At the DFT (LDA) level, Hg2TeS in R-3m shows a formation energy from the elements of -0.22 eV per atom. According to PET-MAD-S 1.6 (machine-learned potential), orthorhombic Y2Ga3N5 in Immm, orthorhombic has a formation energy from the elements of -0.78 eV per atom. At the PBE+U level, GdGaAl4 in P6322 shows a formation energy from the elements of -0.25 eV per atom. At the PET-MAD-S 1.6 (machine-learned potential) level, orthorhombic zinc gallium sulfide (ZnGa2S4) in Ama2, orthorhombic shows a formation energy from the elements of -0.91 eV per atom. According to DFT-PBE, orthorhombic IrNi4Si10 in Immm, orthorhombic has a formation energy from the elements of -0.40 eV per atom. At the PBE+D4 level, tetragonal K2NaBiF6 in P4/mmm, tetragonal shows a formation energy from the elements of -2.57 eV per atom. According to DFT (LDA), zinc-blende GaP in F-43m (remark: doubtful: it includes the strain energy of another functional's geometry) has a formation energy from the elements of -0.39 eV per atom. In the lab, it shows a formation enthalpy of -103.8 kJ/mol (from red phosphorus). At the DFT-PBE level, orthorhombic Mg4NdNi in Cmmm, orthorhombic shows a formation energy from the elements of -0.15 eV per atom. At the SCAN level, trigonal ordered Sn0.25Si0.75 in P3m1, trigonal (remark: doubtful: it includes the strain energy of another functional's geometry) shows a formation energy from the elements of 0.17 eV per atom. According to DFT-PBE, GeV2Te4 in I-4m2 (remark: doubtful: it includes the strain energy of another functional's geometry) has a formation energy from the elements of -0.15 eV per atom. At the MACE-MPA-0 (machine-learned potential) level, tetragonal Ca4AsBiO in I4mm, tetragonal shows a formation energy from the elements of -1.66 eV per atom. According to PET-OMAD-S (machine-learned potential), Zr2SiN4 in Pm has a formation energy from the elements of -1.24 eV per atom. According to SevenNet-l3i5 (machine-learned potential), TiAl2NbCo8 in P3m1 has a formation energy from the elements of -0.34 eV per atom. At the PBE+U level, orthorhombic Li2HgCrF7 in Ima2, orthorhombic shows a formation energy from the elements of -2.70 eV per atom. At the PET-OMAD-S+D3(BJ) (machine-learned potential) level, trigonal Ga5InN6 in P3m1, trigonal shows a formation energy from the elements of -0.54 eV per atom. At the DFT (LDA) level, tetragonal Pb2ZnCl6 in I4/mmm, tetragonal shows a formation energy from the elements of -1.20 eV per atom. At the DFT-PBEsol level, rhombohedral Li2HCl in R-3m, rhombohedral shows a formation energy from the elements of -1.07 eV per atom. At the rev-vdW-DF2 level, trigonal TiSnS2Se2 in P3m1, trigonal shows a formation energy from the elements of -0.82 eV per atom. According to AM05, hexagonal indium mononitride (InN) in P6_3/mmc, hexagonal (remark: doubtful: it includes the strain energy of another functional's geometry) has a formation energy from the elements of 0.36 eV per atom. Experimentally, InN (P63mc) has a formation enthalpy of -4.8 kcal/mol (298 K). According to DFT-r2SCAN, tetragonal Fe5Pt2Ni3 in P4/mmm, tetragonal (remark: doubtful: it includes the strain energy of another functional's geometry) has a formation energy from the elements of -0.15 eV per atom. According to DFT-PBEsol, tetragonal ordered SnS0.5Te0.5 in P4/mmm, tetragonal has a formation energy from the elements of -0.28 eV per atom. At the AM05 level, hexagonal Y2ScAlO6 in P-6m2, hexagonal shows a formation energy from the elements of -3.35 eV per atom. At the optB88-vdW level, tetragonal ordered Ba0.5Sr0.5Hf0.5Zr0.5O3 in P4/nmm, tetragonal (remark: doubtful: it includes the strain energy of another functional's geometry) shows a formation energy from the elements of -3.72 eV per atom. According to PET-OMAD-S (machine-learned potential), trigonal TaWCN in P31m, trigonal has a formation energy from the elements of -0.68 eV per atom. At the PBE+U level, SmNiO3 in Pnma shows a formation energy from the elements of -2.47 eV per atom. According to PET-MAD-S 1.6 (machine-learned potential), LiCaGaF6 in P-31c has a formation energy from the elements of -3.46 eV per atom. According to PBE+D4, trigonal Al3P2As in P3m1, trigonal (remark: doubtful: it includes the strain energy of another functional's geometry) has a formation energy from the elements of -0.55 eV per atom. According to DFT-PBE, tetragonal ordered Cu2Sb0.5As0.5 in P4mm, tetragonal (remark: doubtful: it includes the strain energy of another functional's geometry) has a formation energy from the elements of 0.05 eV per atom. At the PBE+D3 level, monoclinic Ga6AsSb5 in Cm, monoclinic (remark: doubtful: it includes the strain energy of another functional's geometry) shows a formation energy from the elements of -0.19 eV per atom. According to rev-vdW-DF2, tetragonal AsMnO3 in I4mm, tetragonal has a formation energy from the elements of -1.23 eV per atom. According to PBEsol+D3, monoclinic In2NP in Cm, monoclinic has a formation energy from the elements of -0.05 eV per atom. According to r2SCAN+D3(BJ), orthorhombic ordered Zr0.8Hf0.2O2 in Immm, orthorhombic (remark: doubtful: it includes the strain energy of another functional's geometry) has a formation energy from the elements of -3.74 eV per atom.